DFT results

## As substituting for Ga near the interface of HfO2 on GaAs(110), depth 7.1 Å in GaAs from interface 2, the lower (110) GaAs face in contact with HfO2, bonded to 4 As
HSE06 results
remark: one site in one model; this method missed its lab check
trap energy E_T − E_v in GaAs band-edge reference, vertical transition +2 → +1: 0.59 eV
Franck-Condon shift in the final state of the +2 → +1 charge transition: 0.21 eV
trap energy E_T − E_v in GaAs band-edge reference, vertical transition +1 → +2: 0.19 eV
Franck-Condon shift in the final state of the +1 → +2 charge transition: 0.19 eV
mass-weighted distortion ΔQ (+2/+1): 2.1 amu^½ Å

## bare (0001)-oriented cobalt surface, C atom (bonded to 2 H and 2 C; one of 2 alike) of intact adsorbed BuSH, surface coverage 1.19 nm⁻²
r²SCAN+rVV10 results
remark: at best metastable, as a reacted form is lower
d_C-H: 1.10 angstrom
d_C-C: 1.52 angstrom
perpendicular height above the outermost heavy atom of the adsorbate-free substrate: 3.8 angstrom

## H interstitial near the amorphous SiO2/monolayer MoS2 interface, distance to interface 2 = 5.1 Å, in a-SiO2, CN(O) = 1 at q = +1, CN(Si) = 1 at q = -1
r²SCAN+rVV10 results
remark: one site in one model; its depth differs with its charge; the same calculation in HSE06 missed its lab check
+1/-1 transition energy above the valence-band top of single-layer MoS2: 1.59 eV

## polar orthorhombic (Pca21) HfO2 with Y on 6.25% of the cation sites and Nb on 6.25% of the cation sites, clamped to the polar phase's (001) plane at -2% biaxial strain, in its own lowest orientation, one quasi-random Hf28Y2Nb2O64 cell
r²SCAN+rVV10 results
remark: not checked against measurements
pseudocubic lattice parameter, shortest axis: 4.930 angstrom
intermediate pseudocubic lattice parameter: 5.135 angstrom
maximum pseudocubic lattice parameter: 5.258 angstrom

## gas-phase silylation Ni(dmap)2 + Si2H6 → Ni(SiH3)(dmap) + SiH3OCH(CH2N(CH3)2)(CH3), dmap: 1-dimethylamino-2-propoxide
r²SCAN-D4//ωB97X-D3(BJ) results
remark: not checked against measurements; the saddle lies below the separated products; part of the path wasn't followed, so the barrier may be higher
transition-state enthalpy at 298 K relative to the separated reactants, triplet path: 27.4 kJ/mol

## shorted capacitor of polar (Pca21) Hf0.5Zr0.5O2 (001) on Ti-ended TiN(111) and under Ta(110), 8 cation planes thick, ordered alloy, rock-salt TiN and bcc Ta strained to fit the film, abrupt single-domain model, polarization counted from cubic fluorite, polarized away from the top interface
HSE06 band edges on the r²SCAN+rVV10 line-up results
remark: this method missed its lab check; the film became distorted at an interface
electron injection barrier at the electrode from which the polarization points away: 1.47 eV
Schottky barrier for electrons Φ_Bn (P toward the contact): 0.82 eV
E_F − E_V at the interface that the polarisation points away from: 4.26 eV
p-type SBH (polarization into the interface): 4.91 eV

## amorphous indium zinc oxide with an atomic In:Zn ratio of 1:5, O atom (bonded to 2 In and 2 Zn at 1.95 to 2.37 Å), pristine structure from quench run 4
r2SCAN results
remark: such values missed their lab check; a learned potential made the glass
NQCC C_Q for ¹⁷O: -2.15 MHz
quadrupolar asymmetry parameter η_Q: 0.74

## reaction Hf(cyclo[CCHCHCHCH])Cp(NH)Cl* → HfCp(NH)Cl* + cyclo[CCHCHCHCH]* on Hf/N-terminated HfN(100)
r²SCAN+rVV10//rev-vdW-DF2 results
remark: the same calculation in rev-vdW-DF2 missed its lab check; DFT didn't follow the whole path
activation barrier relative to the adsorbed reactant: 0.85 eV

## regular Si-N bond near the nitrided SiO2/4H-SiC interface on the polar faces, 1.6 Å into the amorphous SiO2 from interface 1, the Si face, (0001), of 4H-SiC against nitrided SiO2, total charge 0, reaction: Si-N + H2O → Si-OH + H-N
RPBE results
remark: one path at one site in one model; may include a change elsewhere in the stack; not checked against measurements
initial-state energy relative to the isolated neutral site and gas-phase H2O: 0.29 eV
E_TS − E(site⁰) − E(H2O, gas): 1.81 eV
E_FS relative to neutral site + H2O(g): 0.92 eV

## o-phase Hf0.5Zr0.5O2(100) on an amorphous Al2O3 layer, O atom (bonded to 2 Al at 1.84 to 2.14 Å, 1 Hf at 2.22 Å and 1 Zr at 2.32 Å; 2.2 Å from the defect's centre; 0.1 Å into the amorphous Al2O3 from the interface) at an O vacancy (charge +2; at the interface) in a stack
r²SCAN ΔSCF on HSE06 geometries results
remark: atoms' shifts narrowly missed their lab check; one small model of the interface; the alloy is an ordered stand-in
ΔE_B(O 1s) relative to the same atom in the defect-free system: 0.67 eV

## bare TiN(100), Cl atom (bonded to Ti of the surface) of the adsorbed product of the step AlCl3 → AlCl2* + Cl*, coverage 0.86 per nm²
RPBE ΔSCF on r²SCAN+rVV10 geometries results
remark: its lab check passed, but had no case like this; the product may have lower forms
BE(Cl 2p3/2) relative to the Fermi edge with single-line experimental calibration: 197.96 eV

## a-HfO2 (6.7 OH/nm²), surface Hf atom (bonded to 6 O, and to N of the adsorbate; 3.0 Å below the adsorbate-free surface's top heavy atom) beside intact adsorbed Al(NMe2)3, surface coverage 0.84 nm⁻²
PBEsol ΔSCF on r²SCAN+rVV10 geometries results
remark: its lab check passed, but had no case like this; one small patch, and a learned potential made the glass; its calibration, in a metal, may not carry over; at best metastable, as a reacted form is lower; less sure for a transition metal in a compound
Hf 4f7/2 binding energy (referenced to the vacuum level of the adsorbate-free surface, calibrated to one measured line): 20.51 eV